Computed values

formula & space group & system & method & ΔEf [eV] \\
\hline
HgMg2SeTe2 & #119 & neutral antisite Hg on the Mg sublattice, biaxially strained by +2.4% in the (001) plane (ordered-cell indices), supercell of 30 atoms, chemical potentials of the pure elements & SevenNet-0 (machine-learned potential) & 1.74 \\